First-principles data

chalcopyrite copper aluminum selenide, bromine atom occupying a selenium lattice site, site fraction 1/16 | DFT (PBEsol) | substitution energy: 1.59 eV
manganous sulfide (space group Cmc2_1), chlorine atom occupying a sulfur lattice site, site fraction 1/16 | r2SCAN meta-GGA (remark: doubtful: it includes the strain energy of another functional's geometry) | substitution energy: 1.47 eV
CrMn3V4 (space group P4/mmm), tungsten atom occupying a chromium lattice site, site fraction 1/4 | r2SCAN+rVV10 | substitution energy: 0.34 eV
HfN2Sc (space group P6_3/mmc), carbon atom occupying a nitrogen lattice site, site fraction 1/16 | r2SCAN+D3(BJ) | substitution energy: 2.14 eV
KGaH (space group C2/m), Cs substituting for K, 1 in 24 | DFT (PBEsol) | substitution energy: 0.13 eV
Mg2BeRh5B2 (space group P4/mbm), C substituting for B, 1 in 8 | r2SCAN meta-GGA (remark: doubtful: it includes the strain energy of another functional's geometry) | substitution energy: 1.77 eV
ferroelectric LiNbO3 (space group R3c), Ge substituting for Li, 1 in 8 | HSE06 hybrid DFT (remark: doubtful: it includes the strain energy of another functional's geometry) | substitution energy: 5.32 eV
Si4GeSn3 (space group Pmm2), Co substituting for Si (site 3 of 3), 1 in 16 | DFT (PBEsol) | substitution energy: 0.64 eV
STeW (space group P-6m2), phosphorus atom occupying a tellurium lattice site, site fraction 1/8 | r2SCAN+D3(BJ)-ATM | substitution energy: 0.07 eV
AlFeMnMo (space group P4mm), titanium atom occupying a manganese lattice site, site fraction 1/8 | MACE-MPA-0 (machine-learned potential) | substitution energy: 0.29 eV
Co3Sc2Si (space group P6_3/mmc), indium atom occupying a silicon lattice site, site fraction 1/6 | r2SCAN+rVV10 | substitution energy: 2.41 eV
NbP2Si2Ta (space group P4mm), sulfur atom occupying a phosphorus lattice site (next to 4 Nb, 4 P and 1 Ta), site fraction 1/16 | HSE06 hybrid DFT | substitution energy: 0.01 eV
BeCu2SiTe4 (space group I-42m), antimony atom occupying a tellurium lattice site, site fraction 1/16 | DFT (PBEsol) (remark: doubtful) | substitution energy: 0.63 eV
indium orthovanadate-V, rhodium atom occupying an indium lattice site, site fraction 1/4 | DFT (PBEsol) | substitution energy: 2.63 eV
CdSnZnO3 (space group P21/m), Li substituting for Zn, 1 in 4 | MACE-MPA-0+D3(BJ) (machine-learned potential) (remark: doubtful: it relaxed to a cell whose proportions differ from the given one's by over 8%) | substitution energy: -1.12 eV
Ga8Ru3Y3 (space group C2/m), iron atom occupying a ruthenium lattice site (4-fold site), site fraction 1/6 | PET-OMat-S (machine-learned potential) | substitution energy: 0.65 eV
B2GeMg2Rh5 (space group P4/mbm), gallium atom occupying a germanium lattice site, site fraction 1/4 | optB88-vdW (remark: doubtful: it includes the strain energy of another functional's geometry) | substitution energy: -0.40 eV
YbCd (space group Pm-3m), Pb substituting for Cd, 1 in 16 | r2SCAN meta-GGA | substitution energy: -0.69 eV
BaGaPtSn2 (space group I4mm), yttrium atom occupying a barium lattice site, site fraction 1/5 | r2SCAN meta-GGA | substitution energy: 0.66 eV
NbPd14Zn (space group P4/mmm), cobalt atom occupying a palladium lattice site (site 1 of 5), site fraction 1/28 | r2SCAN meta-GGA | substitution energy: 0.14 eV
TaMo3S4Se4 (space group P1), As substituting for Se (site 3 of 4), 1 in 8 | BEEF-vdW (remark: doubtful: it includes the strain energy of another functional's geometry) | substitution energy: 1.44 eV
PdCuSn4 (space group Fmmm), Ag substituting for Cu, 1 in 4 | DFT-LDA (remark: doubtful: it includes the strain energy of another functional's geometry) | substitution energy: -0.26 eV
Ti2STe3 (space group Pm), Bi substituting for Te (site 2 of 3), 1 in 12 | r2SCAN+D3(BJ) | substitution energy: 1.43 eV
TaNbSn4 (space group I4/mcm), As substituting for Sn, 1 in 16 | MACE-MPA-0 (machine-learned potential) | substitution energy: -0.11 eV
PbRb2S4Th (space group P2/m), tin atom occupying a lead lattice site, site fraction 1/4 | PET-MAD-S 1.6 (machine-learned potential) | substitution energy: 0.67 eV
beta-B3Si, bismuth atom occupying a silicon lattice site (site 1 of 2), site fraction 1/16 | SOGGA | substitution energy: 2.68 eV
magnesium tetraboride (space group Pnma), lead atom occupying a boron lattice site (4-fold site), site fraction 1/32 | r2SCAN+SOC | substitution energy: 6.31 eV
HfTi2N3 (space group P4/nmm), O substituting for N (next to 6 Ti), 1 in 24 | r2SCAN meta-GGA | substitution energy: -1.73 eV
wurtzite cuprous hydride, platinum atom occupying a copper lattice site, site fraction 1/18 | PET-OMAD-S (machine-learned potential) | substitution energy: -0.23 eV
Y2C3N6 (space group P-1), Cr substituting for Y, 1 in 6 | vdW-DF2 (remark: doubtful: it includes the strain energy of another functional's geometry) | substitution energy: 5.55 eV
CaTi2O4 (space group Cmcm), Ga substituting for Ti, 1 in 12 | DFT-LDA (remark: doubtful: it includes the strain energy of another functional's geometry) | substitution energy: 3.53 eV
Ti2Mo2S7Te (space group P3m1), In substituting for Ti (3-fold site), 1 in 8 | DFT-LDA (remark: doubtful: it includes the strain energy of another functional's geometry) | substitution energy: 3.28 eV